First-principles data

2H-tungsten(IV) sulfide in No. 194 by PBE0@PBE => calculated bandgap energy 2.1 eV; vs experimental value: band gap 1.35 eV (2H, single crystal, 300 K, indirect, optical absorption)
YSc2In2N5 in No. 160, +1.5% biaxial strain parallel to (0001) by WC => calculated bandgap energy 1.2 eV
PbSnO2 in No. 119 by B3LYP => calculated bandgap energy 1.6 eV
orthorhombic tridymite (silicon(IV) oxide) in No. 20 by LDA => calculated bandgap energy 5.6 eV; vs experimental value: SiO2 (quartz, P3121): band gap 9.0 eV (approximate)
Cs4Au6S5 in P31m, -0.5% uniaxial strain along [11-20] by HSE06@PBE => calculated bandgap energy 3.1 eV
Mg3Zn2S5 in Immm, -1% uniaxial strain along [010] by HSE06@PBE => calculated bandgap energy 2.3 eV
Nb3AsP2 in No. 8, Cm-ordered, unlike-pair fraction 42% by revTPSS => calculated bandgap energy 0.0 eV
TaNbO5 in No. 10 by PBE0@PBE => calculated bandgap energy 5.3 eV